First-principles data

## MoRuNiAl intermetallic (F-43m)
r2SCAN+rVV10 results
volume: 13.5 Å³ per atom